r²SCAN predicts that La₂AuSi₂ (No. 12) has an average distance d_avg from Au to the 3 nearest atoms of 2.536 angstrom.

GGA-PBEsol gives a V_Ta⁰ center (next to 4 Al and 8 Ta) in Ta₂Al (No. 141) (cell size N_atoms = 24) a density of electronic states g(E) within roughly 0.4 eV on either side of the Fermi level of 0.596 states/eV per atom.

r2SCAN+D3(BJ) gives a V_O⁰ center in Mg₂Sc₆CO (No. 225) (vs. pure elements, 40 atoms/cell) an E_f of 7.02 eV.

GGA-PBEsol gives a Mo_Sn center in ordered chalcopyrite ZnSnP₂ (1-in-10 replacement) a total spin magnetic moment of the cell of 2 Bohr magnetons and a maximum local spin moment of 1.034 Bohr magnetons.

r²SCAN predicts that the (1 0 0) MgCo₄Ge₆ surface (No. 121) (d_slab = 9.1 Å) has a workfunction of 4.50 eV.

DFT-LDA predicts that monoclinic Ga₂S₃ (No. 9) has a computed largest gap near E_F of 1.791 eV and a computed E_gap (HOMO-LUMO) of 1.791 eV. As measured, it has an optical gap of 3.44 eV (α, monoclinic).

TPSSh predicts that Rb substituting for Sr in Sr2SnO4 (Cmce) (1 in 8) has a computed E_gap (HOMO-LUMO) of 1.654 eV, a total spin magnetic moment of the cell of 1 Bohr magnetons and a maximum local spin moment of 0.516 Bohr magnetons.

HSE12s predicts that Au₂Sn₂Sb (No. 36) has a computed VBM–CBM gap of 0.00 eV.

MS1 predicts that a Pd_Ni center in Ni3Sn-type Ni₃In (1-in-18 replacement) (remark: doubtful: it includes the strain energy of another functional's geometry) has a substitution energy of -0.39 eV.

TPSSh predicts that BaSiP₂O₈ (No. 12) has a computed largest gap near E_F of 6.949 eV and a computed E_gap (HOMO-LUMO) of 6.949 eV.

rev-vdW-DF2 gives Ti₃Zn₂N (No. 213) a density of electronic states g(E) within roughly 0.4 eV on either side of the Fermi level of 0.917 states/eV per atom.

GGA-PBEsol gives the (1 1 0) Fe₂CoPtB₂ surface (No. 42) (d_slab = 7.4 Å) an average distance from each atom to its closest neighbor of 2.053 angstrom, a z_max − z_min of the slab's atomic positions of 6.378 angstrom and a separation of the closest pair of atoms of 1.899 angstrom.

HSE predicts that the (1 0 0) Ca₂Pt₂Sn surface (No. 71) (d_slab = 4.4 Å) (remark: doubtful: it includes the strain energy of another functional's geometry) has a surface energy per unit area of 0.94 J m⁻².

HSE predicts that the (100) surface of LaRu2GeSi (I4mm) (6.3 Å film) has a computed VBM–CBM gap of 0.00 eV.

optPBE-vdW gives Ta₄CoIr₃Ge₄ (No. 160) (remark: doubtful: it includes the strain energy of another functional's geometry) a ΔH_f of -0.24 eV atom⁻¹.

GGA-PBEsol predicts that a neutral Sn-on-Si antisite in Y3Rh9Sn3Si2 (P-62m) (34-atom cell, from the pure elements) has an E_f of 1.83 eV.